Formula; Symmetry; Case; Method; Result
orthorhombic La2LiKO4; Pmc21; -; r2SCAN+rVV10; "theoretical density 4.84 g cm⁻³; E_coh 5.69 eV per atom"
rhombohedral CoHfB2O6; R-3; -; GGA-PBE; formation energy per atom -2.34 eV per atom
cubic NbLuBa2O6; Fm-3m; start: r²SCAN; G₀W₀@r2SCAN; "minimum direct G0W0 band gap (r2SCAN starting point) 4.87 eV; ΔE_g (direct minus fundamental, G0W0 from r²SCAN) 0.00 eV"
orthorhombic UCsSbO6; Imma; -; r²SCAN; "theoretical density 6.26 g cm⁻³; formation energy with respect to competing phases -43 meV/atom; E_coh 5.35 eV per atom"
tetragonal Zn5PdNi2Co2; P4/mmm; double counting: fixed, kelvin: 600; PBEsol+DMFT at 600 K with a fixed double counting; magnetic-ion contribution to the states at the poorer edge of the DMFT gap (0 if there is no gap or a wide band sets it) 0.0 %
monoclinic Ag2SiSe3; Cc; -; HSEsol; formation energy per atom -0.36 eV per atom
orthorhombic In2TeS2; Cmc21; -; r2SCAN+rVV10; "theoretical density 4.75 g cm⁻³; E_coh 3.39 eV per atom"
cubic CoMg2H6; Fm-3m; -; r²SCAN; "theoretical density 2.95 g cm⁻³; E_coh 2.70 eV per atom; electronic density of states at the Fermi level N(E_F) 0.12 per eV per atom"